Simulation summary

atomic C on the Al-terminated γ-TiAl(110) surface, indices of the four-atom cell, 1.5 C atoms/nm², most stable site by rev-vdW-DF2 -> height of C relative to the top atomic plane of the clean surface 0.04 angstrom, nearest-neighbor C–Ti distance 1.97 angstrom, nearest-neighbor C–Al distance 2.02 angstrom, Bader net atomic charge Q(C) -2.10 e
atomic C on the Sc-terminated ScSi(010) surface, axes c < a < b, 1.7 C atoms/nm², most stable site by rev-vdW-DF2 -> height of C relative to the top atomic plane of the clean surface -0.10 angstrom, nearest-neighbor C–Si distance 1.91 angstrom, nearest-neighbor C–Sc distance 2.07 angstrom, Bader net atomic charge Q(C) -2.26 e